crystal & system & method & remark & adatom-site segregation energy from layer 6, negative if favorable [eV] & ΔE_seg from layer 6 to layer 2, negative when the atom prefers layer 2 [eV] & E_seg(6→4), negative = favourable [eV] \\
\hline
clean AlN(000-1) with a 2×2 Al-adatom reconstruction & neutral Y atom on Al's site, surface cell area 1.00 nm² & RPBE//r²SCAN+rVV10 & r2SCAN+rVV10 missed its lab check & -3.33 & -2.34 & -0.08 \\